r2SCAN+rVV10 run on LaBiO2IBr [Imm2] finished: onset of strong absorption (10 per μm) = 3.593 eV, reflectance at 589 nm = 18.22 %, refractive index at 589 nm = 2.490, extinction coefficient at 589 nm = 0.000, refractive index at 193 nm = 1.767, extinction coefficient at 193 nm = 1.648
DFT-LDA run on MgSn7O8 [Amm2, #38], sheet, 1 layer (remark: doubtful) finished: electron affinity = 2.33 eV
rVV10 run on WMoSSe3 [P2/m] finished: lowest optical phonon at the zone centre (negative if imaginary) = 21.99 cm⁻¹
r2SCAN meta-GGA run on ScCoPdAl [F-43m, #216], (110) slab, 6.5 Å film (remark: doubtful) finished: work function = 3.99 eV
WC run on Pd4Au5, (100) film, about 8 Å thick ({110} on the underlying cubic axes), with Ag for the outermost Au finished: density of states within about 0.2 eV of the Fermi level = 0.878 states/eV per atom
r2SCAN meta-GGA run on RbLiMoO4 [Cc] finished: lattice constant a = 9.717 Å, lattice constant b = 5.669 Å, lattice constant c = 10.03 Å
HSE06 hybrid DFT run on La5Pb2O12 [C2/m, #12] finished: formation energy = -2.52 eV/atom
r2SCAN meta-GGA run on AuGa [Pnma, #62], (100) slab, 6.1 Å film finished: surface energy = 0.87 J/m2
HSE06 hybrid DFT run on Pb2SnMgTeS3 [P-1] finished: mean distance from S to its 6 nearest neighbours = 2.961 Å
revTPSS run on CoNi2Sn4 [R-3m, #166], Al_{Ni}, 12.5% Al finished: density of states within about 0.4 eV of the Fermi level = 0.528 states/eV per atom
r2SCAN meta-GGA run on RaPtBiO6 [P312, #149], Va_{O}^{×}, 27-atom cell finished: mean outward shift of the defect site's first shell of neighbours = 0.152 Å, largest shift of a host atom = 0.517 Å
HSE06 hybrid DFT run on Li4SrAs2 [R-3m, #166], (11-20) slab, 4.4 Å film finished: surface energy = 0.66 J/m2